Calculated properties

titanium (Ti) (No. 194), unsupported 3.94-nm-thick nanosheet with (0001) faces, made, number of atomic layers N = 17 | RPBE on rescaled r²SCAN geometries (remark: not checked against measurements) | energy per atom relative to the bulk crystal at 0 K 0.100 eV/atom | energy relative to bulk, normalised to the nominal surface area (T = 0 K) 1.79 J/m²
purple gold (AuAl₂) (No. 225), unsupported 0.85-nm-thick nanosheet with (110) faces, made, number of atomic layers N = 4 | r2SCAN meta-GGA (remark: not checked against measurements) | energy per atom relative to the bulk crystal at 0 K 0.361 eV/atom | energy relative to bulk, normalised to the nominal surface area (T = 0 K) 1.36 J/m²
tantalum monocarbide (TaC) (No. 225), isolated [100] nanowire with a diameter of 0.62 nm, made, 12 atoms/cell, cell formula Ta₆C₆ | PBEsol on rescaled r²SCAN geometries (remark: not checked against measurements) | energy per atom relative to the bulk crystal at 0 K 1.190 eV/atom | energy relative to bulk, normalised to the nominal surface area (T = 0 K) 2.67 J/m²